CCSD(T)//ωB97X-D3(BJ) gives gaseous SeCl(OtBu) (name: (tert-butoxo)chloroselenium) (remark: not checked against measurements; the ion is at best metastable) an adiabatic ionization potential of 8.43 eV. r2SCAN-D4//ωB97X-D3(BJ) predicts that gaseous MnCp(CO)2(OH2) (name: aquadicarbonyl(cyclopentadienyl)manganese) (remark: not checked against measurements; the double hybrid and the other functionals disagree) has an adiabatic ionization potential of 6.54 eV and an adiabatic electron affinity (AEA) with the anion as a loose complex of fragments of 1.36 eV. ωB97M-V//ωB97X-D3(BJ) predicts that gaseous BCl(hmds) (name: (bis(trimethylsilyl)amido)chloroboron) (remark: not checked against measurements) has an adiabatic ionization potential of 5.21 eV. PBE0-D3(BJ)//ωB97X-D3(BJ) gives gaseous Te(NH2)(NHtBu) (name: amido(tert-butylamido)tellurium) (remark: not checked against measurements; the ion is at best metastable) an adiabatic ionization potential of 7.09 eV. B2GP-PLYP-D3(BJ)//ωB97X-D3(BJ) gives gaseous BCl2(NC4H8) (name: dichloro(pyrrolidino)borane) (remark: not checked against measurements) an adiabatic ionization potential of 8.85 eV. ωB97M-V//ωB97X-D3(BJ) predicts that gaseous Ti(CH2Ph)Cl2 (name: (benzyl)dichlorotitanium) (remark: not checked against measurements) has an IE_ad (rearranged cation structure) of 6.84 eV. B2GP-PLYP-D3(BJ)//ωB97X-D3(BJ) predicts that gaseous TeCl(NEt2) (name: chloro(diethylamido)tellurium) (remark: not checked against measurements; the ion is at best metastable) has an adiabatic ionization potential of 7.60 eV. B2GP-PLYP-D3(BJ)//ωB97X-D3(BJ) gives gaseous MnCp(CO)2(NCMe) (name: (acetonitrile)dicarbonyl(cyclopentadienyl)manganese) (remark: not checked against measurements; the double hybrid and the other functionals disagree) an adiabatic ionization potential of 7.10 eV. B2GP-PLYP-D3(BJ)//ωB97X-D3(BJ) predicts that gaseous MnCp(CO)2(NH3) (name: amminedicarbonyl(cyclopentadienyl)manganese) (remark: not checked against measurements; the double hybrid and the other functionals disagree) has an adiabatic ionization potential of 7.09 eV. PBE0-D3(BJ)//ωB97X-D3(BJ) gives gaseous TiCl3(NMe2) (name: trichloro(dimethylamido)titanium) (remark: not checked against measurements; the ion is at best metastable) an adiabatic ionization potential of 8.59 eV.